Computed values

Formula	System	Theory	Remark	Result
NaCl-type GaN with 16.7% Zn and 8.33% Ta substitution on the cation sublattice	fully relaxed Ga36Zn8Ta4N48 supercell, one special quasi-random structure	DFT (r2SCAN)	not checked against measurements	a lattice parameter 4.271 Å
dissociation of B(SH)2⁺ into B(SH)⁺ and SH in the gas phase	-	ωB97M-V//ωB97X-D3(BJ)	not checked against measurements	fragmentation energy at 0 K 5.69 eV